Calculated properties

## CH<sub>3</sub>OH adsorbed on Rh(211) with a precoverage of 2.8 CH<sub>2</sub>CHCH<sub>2</sub> nm⁻², 1.07 nm² cell
rev-vdW-DF2 results
d<sub>min</sub>(O–Rh), adsorbate O to surface Rh: 2.33 Å
longest C–H bond in the adsorbed species: 1.11 Å
intra-adsorbate C–O bond length: 1.44 Å
intra-adsorbate O–H bond length: 0.99 Å